## interstitial B at the Σ7 (321)[-111] symmetric tilt grain boundary in CsCl-type NiAl, number of solute atoms per unit GB area = 3.26 nm⁻²
PBEsol + Landauer transport results
remark: the same calculation in r2SCAN missed its lab check on pure metals' clean boundaries; may not be converged
specific resistance added to the clean boundary's: -0.062 fΩ m²
specific resistance: 0.648 fΩ m²
mean electron reflection probability: 40.5 %
Landauer conductance per area: 0.6252 ×10¹⁵ S/m²